{"formula": "OH-terminated α-cristobalite SiO2(101), 4.9 single SiOH/nm²", "case": "reaction O-SnCl* + Sb(SiMe3)3 → O-Sn(Sb(SiMe3)2)* + SiMe3Cl (ligand swap with a co-reactant; following O-H* + SnCl2 → O-SnCl* + HCl; the grafted Sn is bonded to one O and one OH of the surface), cell cross-section 1.63 nm² parallel to the surface", "xc": "transition-state theory on HSE06-D3(BJ)//r2SCAN+rVV10", "remark": "not checked against measurements", "log10 of the rate constant of crossing the barrier in s⁻¹ (from the adsorbed state, 100 °C)": -6.1, "log10 of the rate constant of crossing the barrier in s⁻¹ (from the adsorbed state, 200 °C)": -2.2, "log10 of the rate constant of crossing the barrier in s⁻¹ (from the adsorbed state, 300 °C)": 0.3, "log10 of the rate constant of crossing the barrier in s⁻¹ (from the adsorbed state, 400 °C)": 2.1}